DFT results

r2SCAN ΔSCF on r2SCAN+rVV10 geometries predicts that a surface Al atom (bonded to 3 O, and to F of the adsorbate; 0.3 Å above the adsorbate-free surface's top heavy atom) beside reacted WF6 (split into F4W (on Al and O) and 2 × F (on Al)) on pristine α-Al₂O₃(0001) (adsorbed at a surface density of 0.73 × 10¹⁴ per cm²) (remark: its lab check passed, but had no case like this; other products may be lower) has an Al 2p3/2 core-level shift with respect to the substrate line of 0.51 eV, an initial-state component of the Al 2p3/2 binding energy shift with respect to the substrate line of 0.04 eV and an Al 2p3/2 core-level shift from the substrate line (final-state part only) of 0.47 eV.